At the an optimally tuned hybrid (PBE-based) level, BaHgS2 (Pmc21) shows a tuned amount of Fock exchange in the short range of 29.8 % and a Wannier function spread (tuning orbital) of 2.69 Å².
According to an optimally tuned hybrid (PBE-based), Ag2CdSiS4 (No. 7) has a tuned amount of Fock exchange in the short range of 30.3 % and a Wannier function spread (tuning orbital) of 2.17 Å².
At the an optimally tuned hybrid (PBE-based) level, the yttrium chloride Y2Cl3 (No. 12) shows a tuned amount of Fock exchange in the short range of 6.4 % and a Wannier function spread (tuning orbital) of 5.10 Å².
At the an optimally tuned hybrid (PBE-based) level, ordered Mg0.75Hg0.25S (No. 215) shows a tuned amount of Fock exchange in the short range of 32.9 % and a Wannier function spread (tuning orbital) of 2.83 Å².
According to an optimally tuned hybrid (PBE-based), eulytite (Bi4Si3O12) has a tuned amount of Fock exchange in the short range of 27.5 % and a Wannier function spread (tuning orbital) of 0.98 Å².